Simulation summary

[RPBE on r²SCAN geometries] Ti2AlC (space group P6_3/mmc, no. 194), interstitial palladium (Pd_i) diffusion (remark: not checked against measurements): Em in the (001) plane = 0.44 eV, upper limit on the migration energy for diffusion in all three dimensions = 7.29 eV, solution energy at the highest saddle point, relative to bulk Pd = 0.28 eV
[r²SCAN on HSE06 geometries] wurtzite AlN (space group P6_3mc, no. 186), hafnium–carbon complex (Hf_Al–C_N), charge +1, spin 1/2, about C3v symmetry, nucleus: Hf with 3 N at 2.02 to 2.03 Å and 1 C at 2.09 Å, part of the defect, 2.09 Å from the atom with the most spin (remark: the isotropic part lacks core polarization): A_iso(¹⁷⁷Hf) = 355 MHz, ¹⁷⁷Hf anisotropic hyperfine parameter b (A∥ = a + 2b) = 21.7 MHz